First-principles data

elementary step CH3C(O)2CHC(CH2)O* + * → CH3C(O)2CHC(CH)O* + H* on Ir(100) by harmonic transition-state theory on rev-vdW-DF2 (remark: this method missed its lab check on barriers) => log10 kf(200 °C) in s⁻¹ 7.6, log10 kf(300 °C) in s⁻¹ 8.6, log10 kf(400 °C) in s⁻¹ 9.3, log10 of the reverse rate constant in s⁻¹ at 300 °C, per site at unit coverages 7.0